Relaxed structures from a DFT study of the etch step *TiCl + HCl(g) → *TiCl-Cl + H (on 1 O) (HCl splitting its H-Cl bond; once the site has reacted with 1 HCl) on bare rutile TiO2(110)

They can include metastable forms and reference structures, such as a clean host or a free molecule. Learned potentials proposed many of the starting structures, and made any amorphous part.

A slab (Cl2H14O78Ti36), relaxed in r2SCAN+rVV10 with the first 54 atoms held:
130
Lattice="10.9719 0 0 3.3121 10.4601 0 0 0 25" pbc="T T F"
H 0.693 0.504 6
H 3.074 2.247 6
H 5.455 3.991 6
H 7.835 5.734 6
H 10.216 7.477 6
H 12.597 9.221 6
H 6.201 1.511 6.433
O 2.484 1.582 6.391
O 4.865 3.325 6.391
H 8.581 3.255 6.433
H 10.962 4.998 6.433
O 7.245 5.068 6.391
H 2.371 6.741 6.433
O 9.626 6.812 6.391
H 4.751 8.485 6.433
O 12.007 8.555 6.391
H 7.132 10.228 6.433
O 3.415 10.299 6.391
O 6.676 0.872 7.001
O 9.057 2.615 7.001
O 11.438 4.358 7.001
O 2.846 6.102 7.001
O 5.227 7.845 7.001
O 7.608 9.588 7.001
Ti 0 0 8.27
Ti 5.486 0 8.27
O 9.032 0.152 8.27
O 4.321 1.591 8.27
Ti 2.381 1.743 8.27
Ti 7.867 1.743 8.27
O 11.413 1.895 8.27
O 6.701 3.335 8.27
Ti 4.761 3.487 8.27
Ti 10.247 3.487 8.27
O 2.821 3.639 8.27
O 9.082 5.078 8.27
Ti 1.656 5.23 8.27
Ti 7.142 5.23 8.27
O 5.202 5.382 8.27
O 11.463 6.821 8.27
Ti 4.037 6.973 8.27
Ti 9.523 6.973 8.27
O 7.583 7.125 8.27
O 2.871 8.565 8.27
Ti 6.417 8.717 8.27
Ti 11.903 8.717 8.27
O 9.963 8.869 8.27
O 5.252 10.308 8.27
O 6.676 0.872 9.538
O 9.057 2.615 9.538
O 11.438 4.358 9.538
O 2.846 6.102 9.538
O 5.227 7.845 9.538
O 7.608 9.588 9.538
O 2.388 1.716 10.289
O 4.8 3.483 10.288
O 7.165 5.216 10.312
O 9.53 6.947 10.288
O 11.943 8.713 10.288
O 3.335 10.446 10.312
Ti 3.593 2.603 11.368
Ti 10.735 7.833 11.368
O 8.628 0.696 11.54
O 4.747 1.02 11.541
O 11.027 2.452 11.54
O 2.426 4.19 11.518
O 4.798 5.925 11.539
O 11.889 6.25 11.541
O 7.197 7.683 11.539
O 9.568 9.42 11.518
Ti 1.166 0.82 11.563
Ti 6.693 0.858 11.598
O 7.123 2.756 11.564
Ti 11.457 4.344 11.598
Ti 6.024 4.379 11.562
O 9.518 4.509 11.565
Ti 2.862 6.088 11.597
Ti 8.309 6.05 11.562
O 3.293 7.986 11.565
Ti 7.627 9.575 11.597
Ti 13.166 9.609 11.563
O 5.688 9.74 11.565
Ti 9.079 2.595 11.673
Ti 5.25 7.824 11.673
O 2.412 1.76 12.816
O 4.75 3.472 12.816
O 7.157 5.224 12.847
O 9.554 6.99 12.816
O 11.892 8.702 12.815
O 3.328 10.453 12.848
O 6.691 0.839 13.522
O 9.096 2.574 13.522
O 11.475 4.342 13.522
O 2.862 6.07 13.522
O 5.266 7.804 13.521
O 7.645 9.571 13.522
Ti 2.401 1.73 14.595
Ti 4.781 3.472 14.594
Ti 9.543 6.96 14.594
Ti 11.923 8.702 14.595
O 9.058 0.105 14.904
O 4.315 1.612 14.929
Ti 7.813 1.664 14.864
O 11.462 1.865 14.904
O 6.685 3.32 14.854
Ti 10.351 3.522 14.865
O 9.114 5.098 14.854
O 5.229 5.335 14.905
O 11.457 6.842 14.928
Ti 3.984 6.894 14.864
O 7.631 7.094 14.906
O 2.855 8.55 14.854
Ti 6.521 8.752 14.865
O 5.283 10.328 14.854
O 2.866 3.591 14.952
Ti 1.678 5.213 15
Ti 7.169 5.207 15.017
O 10.008 8.821 14.951
Ti 3.339 10.436 15.015
Ti 8.82 10.443 15
O 6.708 0.88 16.048
O 11.432 4.339 16.048
O 2.878 6.11 16.048
O 7.602 9.569 16.049
O 9.056 2.628 16.094
O 5.226 7.858 16.094
H 8.704 3.109 16.859
H 4.872 8.342 16.856
Cl 7.252 5.094 17.285
Cl 3.42 10.325 17.283

A slab (Cl2H14O78Ti36), relaxed in r2SCAN+rVV10 with the first 54 atoms held:
130
Lattice="10.9719 0 0 3.3121 10.4601 0 0 0 25" pbc="T T F"
H 0.693 0.504 6
H 3.074 2.247 6
H 5.455 3.991 6
H 7.835 5.734 6
H 10.216 7.477 6
H 12.597 9.221 6
H 6.201 1.511 6.433
O 2.484 1.582 6.391
O 4.865 3.325 6.391
H 8.581 3.255 6.433
H 10.962 4.998 6.433
O 7.245 5.068 6.391
H 2.371 6.741 6.433
O 9.626 6.812 6.391
H 4.751 8.485 6.433
O 12.007 8.555 6.391
H 7.132 10.228 6.433
O 3.415 10.299 6.391
O 6.676 0.872 7.001
O 9.057 2.615 7.001
O 11.438 4.358 7.001
O 2.846 6.102 7.001
O 5.227 7.845 7.001
O 7.608 9.588 7.001
Ti 0 0 8.27
Ti 5.486 0 8.27
O 9.032 0.152 8.27
O 4.321 1.591 8.27
Ti 2.381 1.743 8.27
Ti 7.867 1.743 8.27
O 11.413 1.895 8.27
O 6.701 3.335 8.27
Ti 4.761 3.487 8.27
Ti 10.247 3.487 8.27
O 2.821 3.639 8.27
O 9.082 5.078 8.27
Ti 1.656 5.23 8.27
Ti 7.142 5.23 8.27
O 5.202 5.382 8.27
O 11.463 6.821 8.27
Ti 4.037 6.973 8.27
Ti 9.523 6.973 8.27
O 7.583 7.125 8.27
O 2.871 8.565 8.27
Ti 6.417 8.717 8.27
Ti 11.903 8.717 8.27
O 9.963 8.869 8.27
O 5.252 10.308 8.27
O 6.676 0.872 9.538
O 9.057 2.615 9.538
O 11.438 4.358 9.538
O 2.846 6.102 9.538
O 5.227 7.845 9.538
O 7.608 9.588 9.538
O 0.031 0.001 10.322
O 2.384 1.721 10.319
O 4.77 3.463 10.297
O 7.167 5.216 10.297
O 9.544 6.959 10.295
O 11.938 8.717 10.298
Ti 5.951 4.338 11.44
Ti 10.75 7.862 11.431
Ti 3.542 2.582 11.475
O 2.429 4.188 11.542
O 4.808 5.919 11.523
Ti 8.351 6.098 11.464
O 11.889 6.262 11.547
O 7.201 7.669 11.526
O 9.57 9.412 11.53
Ti 13.159 9.615 11.507
O 8.637 0.701 11.555
Ti 1.192 0.859 11.586
O 4.738 1.02 11.558
O 11.02 2.449 11.569
O 7.119 2.77 11.554
O 9.502 4.519 11.556
Ti 2.855 6.096 11.608
O 3.293 7.995 11.56
Ti 7.619 9.588 11.61
O 5.681 9.741 11.572
Ti 6.694 0.865 11.675
Ti 9.068 2.609 11.676
Ti 11.446 4.353 11.676
Ti 5.247 7.828 11.687
O 4.789 3.489 12.821
O 7.153 5.228 12.832
O 9.538 6.968 12.834
O 11.895 8.704 12.82
O 2.406 1.753 12.87
O 3.32 10.445 12.87
O 6.687 0.852 13.526
O 9.059 2.621 13.529
O 11.452 4.369 13.529
O 2.878 6.083 13.509
O 5.275 7.789 13.516
O 7.635 9.548 13.513
Ti 4.787 3.468 14.608
Ti 7.151 5.231 14.624
Ti 9.545 6.962 14.624
Ti 11.918 8.709 14.608
Ti 2.398 1.747 14.751
O 2.844 8.54 14.847
Ti 3.331 10.434 14.827
O 9.045 0.089 14.898
O 4.351 1.632 14.889
O 11.45 1.85 14.892
O 2.89 3.623 14.902
O 11.441 6.839 14.945
Ti 3.971 6.883 14.886
Ti 6.532 8.764 14.888
O 5.267 10.318 14.857
Ti 5.545 0.013 14.997
Ti 7.894 1.743 15.001
O 6.699 3.375 14.953
Ti 10.246 3.474 14.998
O 9.065 5.111 14.961
Ti 12.606 5.195 14.996
O 5.252 5.352 14.953
O 7.616 7.084 14.961
O 10 8.814 14.957
O 2.86 6.103 16.044
O 7.608 9.595 16.042
O 6.7 0.869 16.076
O 9.085 2.59 16.073
O 11.455 4.329 16.072
O 5.21 7.875 16.107
H 4.793 8.424 16.793
Cl 2.472 1.787 17.347
Cl 3.345 10.251 17.28
H 1.38 0.92 17.44

A slab (Cl2H14O78Ti36), relaxed in r2SCAN+rVV10 with the first 54 atoms held:
130
Lattice="10.9719 0 0 3.3121 10.4601 0 0 0 25" pbc="T T F"
H 0.693 0.504 6
H 3.074 2.247 6
H 5.455 3.991 6
H 7.835 5.734 6
H 10.216 7.477 6
H 12.597 9.221 6
H 6.201 1.511 6.433
O 2.484 1.582 6.391
O 4.865 3.325 6.391
H 8.581 3.255 6.433
H 10.962 4.998 6.433
O 7.245 5.068 6.391
H 2.371 6.741 6.433
O 9.626 6.812 6.391
H 4.751 8.485 6.433
O 12.007 8.555 6.391
H 7.132 10.228 6.433
O 3.415 10.299 6.391
O 6.676 0.872 7.001
O 9.057 2.615 7.001
O 11.438 4.358 7.001
O 2.846 6.102 7.001
O 5.227 7.845 7.001
O 7.608 9.588 7.001
Ti 0 0 8.27
Ti 5.486 0 8.27
O 9.032 0.152 8.27
O 4.321 1.591 8.27
Ti 2.381 1.743 8.27
Ti 7.867 1.743 8.27
O 11.413 1.895 8.27
O 6.701 3.335 8.27
Ti 4.761 3.487 8.27
Ti 10.247 3.487 8.27
O 2.821 3.639 8.27
O 9.082 5.078 8.27
Ti 1.656 5.23 8.27
Ti 7.142 5.23 8.27
O 5.202 5.382 8.27
O 11.463 6.821 8.27
Ti 4.037 6.973 8.27
Ti 9.523 6.973 8.27
O 7.583 7.125 8.27
O 2.871 8.565 8.27
Ti 6.417 8.717 8.27
Ti 11.903 8.717 8.27
O 9.963 8.869 8.27
O 5.252 10.308 8.27
O 6.676 0.872 9.538
O 9.057 2.615 9.538
O 11.438 4.358 9.538
O 2.846 6.102 9.538
O 5.227 7.845 9.538
O 7.608 9.588 9.538
O 0.039 0.005 10.319
O 2.38 1.719 10.32
O 4.765 3.461 10.288
O 7.164 5.219 10.29
O 9.541 6.963 10.29
O 11.939 8.72 10.288
Ti 5.935 4.317 11.416
Ti 10.767 7.869 11.416
O 8.635 0.712 11.547
Ti 3.501 2.549 11.506
O 7.125 2.769 11.542
O 2.425 4.2 11.544
O 9.497 4.517 11.538
O 4.802 5.921 11.521
Ti 2.859 6.094 11.549
Ti 8.352 6.092 11.461
O 11.892 6.266 11.533
O 7.197 7.669 11.527
O 9.569 9.416 11.531
Ti 13.202 9.637 11.505
O 4.746 1.013 11.559
O 11.009 2.458 11.571
Ti 9.072 2.599 11.599
O 3.297 7.986 11.555
Ti 7.621 9.586 11.598
O 5.685 9.728 11.582
Ti 1.209 0.862 11.694
Ti 6.692 0.861 11.669
Ti 11.446 4.353 11.675
Ti 5.251 7.827 11.675
O 4.805 3.49 12.81
O 7.156 5.229 12.829
O 9.537 6.963 12.83
O 11.888 8.702 12.81
O 2.41 1.753 12.867
O 3.312 10.438 12.866
O 6.694 0.859 13.532
O 9.06 2.633 13.52
O 11.429 4.398 13.525
O 2.864 6.09 13.509
O 5.271 7.781 13.525
O 7.64 9.545 13.52
Ti 4.773 3.467 14.589
Ti 7.146 5.233 14.615
Ti 9.552 6.95 14.615
Ti 11.919 8.716 14.589
O 2.882 3.653 14.82
O 2.844 8.531 14.821
O 9.029 0.09 14.874
O 4.357 1.632 14.867
O 11.434 1.859 14.869
O 6.698 3.375 14.949
Ti 10.164 3.411 14.88
Ti 1.722 5.258 14.874
O 5.25 5.36 14.938
O 11.448 6.822 14.934
Ti 4.004 6.923 14.875
Ti 6.535 8.769 14.88
O 5.265 10.323 14.867
Ti 2.403 1.735 14.972
Ti 7.849 1.728 14.991
O 9.079 5.1 14.957
O 7.619 7.082 14.962
O 10 8.808 14.953
Ti 3.316 10.441 14.976
Ti 8.846 10.459 14.991
O 9.092 2.587 16.045
O 2.862 6.093 16.014
O 7.605 9.597 16.046
O 6.693 0.862 16.08
O 11.494 4.294 16.117
O 5.204 7.887 16.118
H 11.907 3.73 16.795
H 4.794 8.45 16.798
Cl 2.461 1.969 17.239
Cl 3.267 10.217 17.241

A slab (Cl2H14O78Ti36), relaxed in r2SCAN+rVV10 with the first 54 atoms held:
130
Lattice="10.9719 0 0 3.3121 10.4601 0 0 0 25" pbc="T T F"
H 0.693 0.504 6
H 3.074 2.247 6
H 5.455 3.991 6
H 7.835 5.734 6
H 10.216 7.477 6
H 12.597 9.221 6
H 6.201 1.511 6.433
O 2.484 1.582 6.391
O 4.865 3.325 6.391
H 8.581 3.255 6.433
H 10.962 4.998 6.433
O 7.245 5.068 6.391
H 2.371 6.741 6.433
O 9.626 6.812 6.391
H 4.751 8.485 6.433
O 12.007 8.555 6.391
H 7.132 10.228 6.433
O 3.415 10.299 6.391
O 6.676 0.872 7.001
O 9.057 2.615 7.001
O 11.438 4.358 7.001
O 2.846 6.102 7.001
O 5.227 7.845 7.001
O 7.608 9.588 7.001
Ti 0 0 8.27
Ti 5.486 0 8.27
O 9.032 0.152 8.27
O 4.321 1.591 8.27
Ti 2.381 1.743 8.27
Ti 7.867 1.743 8.27
O 11.413 1.895 8.27
O 6.701 3.335 8.27
Ti 4.761 3.487 8.27
Ti 10.247 3.487 8.27
O 2.821 3.639 8.27
O 9.082 5.078 8.27
Ti 1.656 5.23 8.27
Ti 7.142 5.23 8.27
O 5.202 5.382 8.27
O 11.463 6.821 8.27
Ti 4.037 6.973 8.27
Ti 9.523 6.973 8.27
O 7.583 7.125 8.27
O 2.871 8.565 8.27
Ti 6.417 8.717 8.27
Ti 11.903 8.717 8.27
O 9.963 8.869 8.27
O 5.252 10.308 8.27
O 6.676 0.872 9.538
O 9.057 2.615 9.538
O 11.438 4.358 9.538
O 2.846 6.102 9.538
O 5.227 7.845 9.538
O 7.608 9.588 9.538
O 2.386 1.72 10.287
O 4.782 3.475 10.291
O 7.16 5.217 10.29
O 9.561 6.975 10.286
O 11.942 8.72 10.318
O 3.312 10.435 10.316
Ti 3.556 2.576 11.422
Ti 8.394 6.121 11.409
Ti 1.126 0.8 11.49
O 4.743 1.025 11.539
O 11.015 2.453 11.546
O 7.114 2.77 11.538
O 2.428 4.186 11.526
Ti 5.973 4.349 11.461
O 9.511 4.519 11.536
O 4.807 5.919 11.526
O 7.199 7.676 11.524
Ti 10.821 7.898 11.52
O 9.563 9.428 11.54
O 8.626 0.712 11.568
Ti 6.693 0.86 11.602
Ti 11.452 4.347 11.601
Ti 2.863 6.089 11.602
O 11.894 6.244 11.553
O 3.302 7.982 11.58
Ti 7.623 9.573 11.601
O 5.683 9.734 11.559
Ti 9.07 2.607 11.673
Ti 5.244 7.832 11.674
Ti 13.1 9.567 11.69
O 2.419 1.757 12.806
O 4.777 3.482 12.831
O 7.154 5.222 12.825
O 9.516 6.952 12.81
O 0.031 0.004 12.863
O 11.901 8.697 12.86
O 6.682 0.883 13.523
O 9.041 2.645 13.525
O 11.453 4.348 13.516
O 2.886 6.065 13.523
O 5.278 7.785 13.524
O 7.63 9.569 13.516
Ti 2.384 1.728 14.585
Ti 4.775 3.471 14.617
Ti 7.16 5.22 14.611
Ti 9.543 6.963 14.59
O 11.475 1.9 14.828
O 5.299 10.333 14.822
O 9.065 0.122 14.875
O 4.326 1.623 14.939
Ti 7.807 1.679 14.877
Ti 10.336 3.535 14.874
O 2.876 3.599 14.946
O 9.063 5.085 14.937
O 11.425 6.798 14.863
Ti 3.982 6.9 14.878
O 7.606 7.073 14.942
O 2.879 8.572 14.871
Ti 6.515 8.754 14.874
O 9.954 8.808 14.868
Ti 3.327 10.436 14.909
O 6.701 3.357 14.956
Ti 1.674 5.213 14.986
O 5.247 5.344 14.961
Ti 8.806 10.456 14.986
Ti 11.892 8.691 15.061
O 6.718 0.848 16.043
O 11.444 4.332 16.045
O 2.858 6.118 16.044
O 7.606 9.574 16.045
O 9.116 2.555 16.117
O 5.211 7.887 16.117
H 9.515 2.015 16.818
H 4.819 8.429 16.82
Cl 0.198 0.119 17.22
Cl 11.792 8.606 17.276
